Within r²SCAN, MnAu5 [Cmmm] is found to have a nearest-neighbour Au–Au distance of 2.86 Å and a shortest Mn–Au bond length of 2.86 Å.

Within r2SCAN+rVV10, NpRbTe$_{3}$Zn [Cmcm, No. 63] is found to have a shortest Zn–Te bond length of 2.64 Å, a shortest Np–Te bond length of 3.14 Å and a shortest Rb–Te bond length of 3.65 Å.

MnPt$_{6}$Zn$_{5}$ [Cmmm, No. 65] was studied in r²SCAN, where its shortest Pt–Zn bond length equals 2.65 Å and its shortest Mn–Pt bond length equals 2.69 Å.

Within r²SCAN, Ga$_{2}$GePdSr [Imm2, No. 44] is found to have a shortest Pd–Ga bond length of 2.56 Å, a shortest Ga–Ge bond length of 2.57 Å and a shortest Sr–Ge bond length of 3.29 Å.